Within HSE06, the Fe–vacancy complex (Fe_{Ga}–V_{Ga}) in wurtzite gallium mononitride [#186] (charge -2, spin 3, about C1 symmetry, nucleus: Ga with 4 N at 1.93 to 1.95 Å, 3.21 Å from the atom with the most spin) (remark: the isotropic part lacks core polarization) is found to have an A_iso(⁶⁹Ga) of 5.69 MHz and a dipolar hyperfine coupling T(⁶⁹Ga) (A∥ = A_iso + 2T) of 0.64 MHz.
Cr on Ga's site in beta-Ga2O3 [C2/m] (charge 0, spin 3/2, on the Ga site with 6 O at a mean 2.00 Å, about Cs symmetry, nucleus: Ga with 4 O at 1.83 to 1.87 Å, 3.41 Å from the atom with the most spin, mean of 2 alike) was studied in HSE06 (remark: the isotropic part lacks core polarization), where its A_iso(⁶⁹Ga) equals 6.33 MHz and its dipolar hyperfine coupling T(⁶⁹Ga) (A∥ = A_iso + 2T) equals 0.65 MHz.
Within HSE06, the W–vacancy complex (W_{In}–V_{Ga}) in indium gallium zinc oxide [#10] (Ga and Zn ordered in rows, charge +1, spin 1/2, on the In site with 6 O at a mean 2.19 Å, about C1 symmetry, nucleus: Ga with 5 O at 1.81 to 2.15 Å, 2.15 Å from the atom with the most spin) (remark: not fully relaxed; the isotropic part lacks core polarization) is found to have an A_iso(⁶⁹Ga) of -46.9 MHz and a dipolar hyperfine coupling T(⁶⁹Ga) (A∥ = A_iso + 2T) of -0.80 MHz.